First-principles data

[PET-OMat-S (machine-learned potential)] orthorhombic BaCaIrAgN (Imma, orthorhombic) (remark: without LO-TO splitting): highest optical phonon frequency at Γ = 819 cm^-1
[PBEsol+SOC] orthorhombic Fe₂Pd₄CuPt (Cmmm, orthorhombic), 16 GPa: density of states within about 0.2 eV of the Fermi energy = 0.677 states/eV per atom, largest atomic spin magnetic moment = 3.112 μB, largest absolute orbital contribution to an atom's magnetic moment = 0.086 μB